Simulation summary

| formula | space group | case | method | γ_surf [J m-2] |
|---|---|---|---|---|
| rhombohedral SnInBr₃ | R3c | (101̄4)-oriented surface | r²SCAN+rVV10 | 0.15 |
| orthorhombic AlHo₃S₆ | Cmc2₁ | (021)-oriented surface | r²SCAN+rVV10 | 0.83 |